First-principles data

Co4N in Pm-3m | PBEsol+DMFT | largest persistent d-electron local moment in the paramagnet: 1.728 Bohr magnetons | largest instantaneous d-shell magnetic moment: 1.916 Bohr magnetons
Hf<sub>2</sub>Fe<sub>6</sub>B in Fm-3m | PBEsol+DMFT | largest persistent d-electron local moment in the paramagnet: 0.801 Bohr magnetons | largest instantaneous d-shell magnetic moment: 1.905 Bohr magnetons | quasi-particle mass in units of the bare band mass: 1.920
Ti<sub>3</sub>MoB<sub>4</sub> in R-3m | PBEsol+DMFT | largest persistent d-electron local moment in the paramagnet: 0.019 Bohr magnetons | largest instantaneous d-shell magnetic moment: 1.698 Bohr magnetons | quasi-particle mass in units of the bare band mass: 1.063
zincblende titanium carbide in F-43m | PBEsol+DMFT | largest persistent d-electron local moment in the paramagnet: 0.040 Bohr magnetons | largest instantaneous d-shell magnetic moment: 1.472 Bohr magnetons
CaCuFeGe<sub>2</sub> in I-4m2, under biaxial strain of +1.2% in the (001) plane | PBEsol+DMFT (remark: not the ground state) | largest persistent d-electron local moment in the paramagnet: 1.541 Bohr magnetons | largest instantaneous d-shell magnetic moment: 2.160 Bohr magnetons | quasi-particle mass in units of the bare band mass: 3.156
CdRuGa in Cmcm, lattice fixed to that of MgRuGa | PBEsol+DMFT | largest persistent d-electron local moment in the paramagnet: 0.091 Bohr magnetons | largest instantaneous d-shell magnetic moment: 1.401 Bohr magnetons | quasi-particle mass in units of the bare band mass: 1.142
Co<sub>4</sub>PtNi<sub>3</sub> in C2/m, under biaxial strain of -2.25% in the (100) plane | PBEsol+DMFT | largest persistent d-electron local moment in the paramagnet: 0.982 Bohr magnetons | largest instantaneous d-shell magnetic moment: 1.674 Bohr magnetons | quasi-particle mass in units of the bare band mass: 2.304
CaCrF<sub>6</sub> in R-3m | PBEsol+DMFT | largest persistent d-electron local moment in the paramagnet: 1.954 Bohr magnetons | largest instantaneous d-shell magnetic moment: 2.198 Bohr magnetons
MgMnRu<sub>2</sub> in R-3m, under biaxial strain of +1.5% in the (0001) plane | PBEsol+DMFT | largest persistent d-electron local moment in the paramagnet: 2.789 Bohr magnetons | largest instantaneous d-shell magnetic moment: 3.155 Bohr magnetons
RuTi2O6 in P312, +0.75% biaxial strain in the (0001) plane | PBEsol+DMFT | largest persistent d-electron local moment in the paramagnet: 1.600 Bohr magnetons | largest instantaneous d-shell magnetic moment: 2.022 Bohr magnetons
CsTcF<sub>6</sub> in R-3m | PBEsol+DMFT | largest persistent d-electron local moment in the paramagnet: 1.814 Bohr magnetons | largest instantaneous d-shell magnetic moment: 2.158 Bohr magnetons
VSn<sub>4</sub>Se<sub>10</sub> in P-3m1 | PBEsol+DMFT | largest persistent d-electron local moment in the paramagnet: 1.615 Bohr magnetons | largest instantaneous d-shell magnetic moment: 2.233 Bohr magnetons | quasi-particle mass in units of the bare band mass: 2.781
CaCo3CuB in P6/mmm, #191, (0001) in-plane biaxial strain of +1.5%, no out-of-plane cell relaxation | PBEsol+DMFT | largest persistent d-electron local moment in the paramagnet: 0.568 Bohr magnetons | largest instantaneous d-shell magnetic moment: 1.473 Bohr magnetons | quasi-particle mass in units of the bare band mass: 2.043
Zr<sub>3</sub>TiO in Pm-3m | PBEsol+DMFT | largest persistent d-electron local moment in the paramagnet: 0.248 Bohr magnetons | largest instantaneous d-shell magnetic moment: 1.661 Bohr magnetons | quasi-particle mass in units of the bare band mass: 1.125
Cr<sub>6</sub>RuPd in Pm-3 | PBEsol+DMFT | largest persistent d-electron local moment in the paramagnet: 0.391 Bohr magnetons | largest instantaneous d-shell magnetic moment: 2.070 Bohr magnetons | quasi-particle mass in units of the bare band mass: 1.392
Mn<sub>4</sub>HgS<sub>4</sub>Te in Cm | PBEsol+DMFT | largest persistent d-electron local moment in the paramagnet: 4.800 Bohr magnetons | largest instantaneous d-shell magnetic moment: 4.821 Bohr magnetons
barium ruthenate in P6<sub>3</sub>mc | PBEsol+DMFT | largest persistent d-electron local moment in the paramagnet: 0.788 Bohr magnetons | largest instantaneous d-shell magnetic moment: 1.663 Bohr magnetons | quasi-particle mass in units of the bare band mass: 2.009
VPd<sub>5</sub> in Cmmm, -2.4% biaxial strain parallel to (100), zero out-of-plane strain | PBEsol+DMFT | largest persistent d-electron local moment in the paramagnet: 0.937 Bohr magnetons | largest instantaneous d-shell magnetic moment: 2.098 Bohr magnetons | quasi-particle mass in units of the bare band mass: 1.572
Mo3VS8 in P-6m2 | PBEsol+DMFT | largest persistent d-electron local moment in the paramagnet: 0.470 Bohr magnetons | largest instantaneous d-shell magnetic moment: 1.812 Bohr magnetons | quasi-particle mass in units of the bare band mass: 1.433
IrRhZnAl in F-43m | PBEsol+DMFT | largest persistent d-electron local moment in the paramagnet: 0.031 Bohr magnetons | largest instantaneous d-shell magnetic moment: 1.105 Bohr magnetons | quasi-particle mass in units of the bare band mass: 1.044
WHf<sub>2</sub>VO<sub>8</sub> in P2/m, lattice fixed to that of WTi<sub>2</sub>VO<sub>8</sub> | PBEsol+DMFT (remark: doubtful: the run may have ended in a false, metastable or unconverged electronic or spin state) | largest persistent d-electron local moment in the paramagnet: 2.814 Bohr magnetons | largest instantaneous d-shell magnetic moment: 2.969 Bohr magnetons
Pb3Nb2TiO9 in P-3m1 | PBEsol+DMFT | largest persistent d-electron local moment in the paramagnet: 0.201 Bohr magnetons | largest instantaneous d-shell magnetic moment: 1.472 Bohr magnetons | quasi-particle mass in units of the bare band mass: 1.232
Ni<sub>3</sub>Co in P6<sub>3</sub>/mmc | PBEsol+DMFT | largest persistent d-electron local moment in the paramagnet: 1.218 Bohr magnetons | largest instantaneous d-shell magnetic moment: 1.728 Bohr magnetons | quasi-particle mass in units of the bare band mass: 2.487
MnFe3Co2Ni2 in Amm2, at 5 GPa | PBEsol+DMFT | largest persistent d-electron local moment in the paramagnet: 1.637 Bohr magnetons | largest instantaneous d-shell magnetic moment: 2.499 Bohr magnetons | quasi-particle mass in units of the bare band mass: 3.039